Formula & Case & Functional & Remark & r(Ru···C) of the scissile bond in the transition structure [Å] & C-H bond length in the transition state (forming bond) [Å] & Transition-state imaginary-mode wavenumber with immobile slab atoms, sign dropped [cm-1] & net charge on the adsorbate at the saddle point (Bader partitioning) [e] & ΔZPE‡ (forward) [eV] \\
\hline
reaction Ru(EtCp)2* + H* → Ru(EtCp)* + EtCpH* on Ru(10-15) & EtCpH: 1-ethylcyclopentadiene & rev-vdW-DF2 & the saddle is only one stage's, and another may be higher; DFT didn't follow the whole path & 2.19 & 1.40 & 639 & -0.56 & 0.07 \\